DFT results

one Ga atom on free-standing pristine monolayer 1H-MoS2, where it lands / r2SCAN+rVV10 (remark: the spin state depends on the k-mesh) / local magnetic moment on the Ga atom from Hirshfeld partitioning: 0.00 μ_B / M_tot: 1 μ_B
single Ga adatom on a free-standing pristine 1T-ZrS2 monolayer, at the relaxed adatom position / r2SCAN+rVV10 (remark: the spin state depends on the k-mesh) / local magnetic moment on the Ga atom from Hirshfeld partitioning: 0.00 μ_B / M_tot: 1 μ_B
one Ga atom on suspended graphene bearing a triple-vacancy defect, at the saddle point for penetration through the sheet / r2SCAN+rVV10 (remark: the spin state depends on the k-mesh; the path didn't fully converge) / local magnetic moment on the Ga atom from Hirshfeld partitioning: 0.00 μ_B / M_tot: 0 μ_B